Simulation summary

Formula & Case & Functional & Remark & Result \\
\hline
triply charged cation [Au(C$_3$H$_4$N$_2$)$_2$(H$_2$O)$_2$]³⁺ in water & square planar, singlet, ligand bound by 2 ring N, protonated at ring N ×2; ligand, in any protonation state: pyrazole & ωB97M-V/SMD//B3LYP-D4 with no outer waters & - & HOMO energy -10.624 eV; LUMO energy (may be a diffuse state) -2.405 eV; continuum solvation energy -1733.8 kJ/mol; dipole moment (about the center of mass) 7.01 D \\
Ni(CO)$_4$* → Ni(CO)$_3$* + CO* step on a mixed Ni/Si-terminated NiSi(111) slab carrying 3.5 co-adsorbed CH$_3$ per nm² & 1.16 nm² cell & harmonic transition-state theory on optB88-vdW//rev-vdW-DF2 & the same calculation in rev-vdW-DF2 missed its lab check on clean surfaces' barriers; the layer rearranges into a higher form than its reference, and a lower one may exist; may be too fast, as any rise to the separated fragments isn't counted & log10 of the forward rate constant in s⁻¹ (200 °C) 5.9; log10 of the forward rate constant in s⁻¹ (300 °C) 6.9; log10 of the forward rate constant in s⁻¹ (400 °C) 7.5; log10 of the reaction probability per collision from the gas (300 °C, if the layer doesn't block it) -5.0 \\